First-principles data

DFT-PBEsol run on NiBiTe (Pmn2_1, orthorhombic) finished: bulk modulus B = 87 GPa
PET-OMat-S (machine-learned potential) run on CaZn2Ag2 (I4/mmm, tetragonal) finished: bulk modulus B = 50 GPa
DFT-PBEsol run on HfNbCGa (P6_3mc, hexagonal) finished: bulk modulus B = 173 GPa
PET-OMat-S (machine-learned potential) run on Nb2Au (I4/mcm) finished: bulk modulus B = 173 GPa
DFT-PBEsol run on YAl (Pm-3m, cubic) finished: bulk modulus B = 69 GPa
vdW-DF2 run on KBeP (P-6m2) finished: bulk modulus B = 45 GPa
DFT-PBEsol run on Ag2Al2SeS3 (C2, monoclinic) finished: bulk modulus B = 70 GPa
DFT-PBEsol run on Al2SiSe (I-42d, tetragonal) finished: bulk modulus B = 63 GPa
DFT-PBEsol run on Mo4Ru3Al (P4/mmm, tetragonal) finished: bulk modulus B = 256 GPa
SevenNet-0 (machine-learned potential) run on YAuInGa4 (P4/mmm, tetragonal) finished: bulk modulus B = 64 GPa
PET-OMat-S (machine-learned potential) run on Mg2HgZnSe4 (P3m1, trigonal) finished: bulk modulus B = 46 GPa
HISS run on PbSi5C6 (Pmm2, orthorhombic) finished: bulk modulus B = 221 GPa